Calculated properties

Crystal & Symmetry & Method & Elastic Debye temperature [K] \\
\hline
Ti$_{2}$HfC$_{3}$ & Immm, orthorhombic & HISS & 765.8 \\
Ag$_{2}$TeI$_{4}$ & I4/m, tetragonal & PBEsol & 112.9 \\